First-principles data

compound	case	method	remark	result
β-Si3N4(0001) with 6.0 NH2 and 6.0 NH per nm²	O atom (in a molecule with no bond to the surface; bonded to C and Si; one of 3 alike) of intact adsorbed Si(nPr)(OMe)3, coverage 0.67 per nm²	HSE06 ΔSCF on r2SCAN+rVV10 geometries	its lab check passed, but had no case like this	EB(O 1s) (adsorbate-free surface E_vac = 0, calibrated to one experimental line) 537.37 eV
hydroxylated (0001) surface of hexagonal La₂O₃ with 10.0 OH groups per nm²	surface O atom (bonded to 3 La, and to Al of the adsorbate; 0.4 Å below the adsorbate-free surface's top heavy atom) beside the adsorbed product of the step O-H* + O-AlMe2* → (O)2AlMe* + CH4 (earlier: AlMe3 monomer binds at O-H and loses Me as CH4), 0.83 nm⁻² coverage	PBEsol ΔSCF on r2SCAN+rVV10 geometries	its lab check passed, but had no case like this; one of several forms of this termination; the surface is metastable, as it has a lower form; the product may have lower forms; a little less sure, as it converged slowly	EB(O 1s) (adsorbate-free surface E_vac = 0, calibrated to one experimental line) 532.83 eV
hydroxyl-covered monoclinic HfO₂(001) with a bridging OH density of 7.6 × 10¹⁴ cm⁻²	O atom (in MoO2; bonded to Mo) of the adsorbed product of the step O-H* + O-MoO2Cl* → (O)2MoO2* + HCl (earlier: MoO2Cl2 binds at O-H and loses Cl as HCl), 0.95 nm⁻² coverage	PBEsol ΔSCF on r2SCAN+rVV10 geometries	its lab check passed, but had no case like this; the product may have lower forms	EB(O 1s) (adsorbate-free surface E_vac = 0, calibrated to one experimental line) 535.82 eV; O 1s chemical shift referenced to the substrate's own O 1s line 0.42 eV
hydroxylated bixbyite Y₂O₃(111) surface with 3.1 bridging OH groups per nm²	surface O atom (bonded to H and Y, and to Al of the adsorbate; 1.0 Å above the adsorbate-free surface's top heavy atom) beside the adsorbed product of the step O-H* + AlMe3 → O-AlMe2* + CH4, 0.52 nm⁻² coverage	HSE06 ΔSCF on r2SCAN+rVV10 geometries	its lab check passed, but had no case like this; the product may have lower forms	EB(O 1s) (adsorbate-free surface E_vac = 0, calibrated to one experimental line) 535.98 eV; O 1s chemical shift referenced to the substrate's own O 1s line 3.18 eV